| formula | space group | method | elastic stiffness coefficient c33 [GPa] | elastic stiffness coefficient c44 [GPa] | VRH Poisson's ratio | isotropic aggregate VP [km/s] | shear sound speed (polycrystalline) [km/s] | Debye temperature derived from elastic moduli [K] |
|---|---|---|---|---|---|---|---|---|
| ordered Cs0.5Rb0.5HCl2 | I422, no. 97 | WC | 18.76 | 5.12 | 0.294 | 2.731 | 1.476 | 161.4 |